| Crystal | Case | Theory | Remark | Formation energy ΔEf with respect to gaseous NH3 and H2 [eV] |
|---|---|---|---|---|
| adsorbed NH2 on a ruthenium (0001) surface already covered with 1.3 ethylbenzene molecules per square nanometer | 1.59 nm² cell, PhEt: ethylbenzene | RPBE//rev-vdW-DF2 | the same calculation in rev-vdW-DF2 missed its lab check on clean surfaces | -0.01 |